Calculated properties

At the rev-vdW-DF2 level, the reaction Ni(CH2CHCH2)(Cp)* → Ni(CH2CHCH)(Cp)* + H* on Ni/Si-terminated NiSi(111) precovered with 5.2 Cl per nm² (in-plane cell area 1.16 nm²) (remark: this method missed its lab check on clean surfaces' barriers; the layer rearranges into a higher form than its reference, and a lower one may exist; the search may have missed a lower arrangement of the layer; the barrier may be too low, as DFT didn't follow the whole path; any barrier to entering the layer is left out) shows an energy of the transition state relative to the gas-phase reactant of -0.01 eV.

At the r2SCAN+rVV10 level, a gain peak (mostly the antisymmetric deformation of CH3 bonded to N) in the infrared difference spectrum (after less before, reacting groups only, field normal to the surface, 20 cm-1 line width) of the step Hf(NMe2)4 → Hf(NMe2)3* + NMe2* on AlN(10-10) (bare) (in-plane cell area of 0.9 nm²) (remark: the product may have lower forms) shows a harmonic wavenumber of 1512 cm-1.

According to PBEsol on r2SCAN geometries, interstitial Sn (Sn_i) diffusion in NiSi2 (space group Fm-3m) (remark: not checked against measurements) has a migration barrier (in all three dimensions) of 1.92 eV and a solution energy at the highest saddle (against bulk Sn) of 6.97 eV.

At the HSE06-D3//r2SCAN+rVV10 level, SiH2Cl2 on Ge(100)(2×1) with a single SH and a single H on each dimer, the SH groups aligned on one side of the row (intact molecule, surface coverage 0.78 nm^-2) (remark: not checked against measurements) shows an adsorption energy (negative if bound) of -0.51 eV.